First-principles data

formula & symmetry & system & theory & remark & result \\
\hline
Sr$_3$ZrTi$_2$O$_9$ & P$\bar{3}$m1 & - & GGA-PBEsol & - & energy of formation -3.3 eV per atom \\
InGa3N3Sb & Cm & -1.2% biaxial strain in the (001) plane & GGA-PBEsol & - & volume 18 Å³ per atom \\
ordered In$_{0.5}$Ga$_{0.5}$S$_{0.75}$Te$_{0.25}$ & Pm & - & GGA-PBEsol & - & lowest optical phonon at the zone centre (negative if imaginary) 40.56 cm⁻¹ \\
MgBH$_5$ & C2/c & - & HSE & - & energy of formation -0.2 eV per atom \\
MoPd3Rh5 & Imm2 & - & HSE & - & energy of formation -0.1 eV per atom \\
In$_2$SnS$_5$ & P1 & - & PET-MAD-S 1.6 (machine-learned potential) & without LO-TO splitting & top optical phonon 378 cm⁻¹ \\
δ-WN & P$\bar{6}$m2 & [0001]–[1$\bar{1}$00] shear strain: +2.25% & GGA-PBEsol & - & computed band gap 0.0 eV \\
La$_3$LuBiSb$_3$ & Amm2 & +0.75% isotropic strain within the (001) plane & GGA-PBEsol & - & density of states within about 0.2 eV of the Fermi level 0.151 states/eV per atom; energy relative to the unstrained cell 1.122 meV/atom; mean in-plane stress, positive in tension 0.777 GPa \\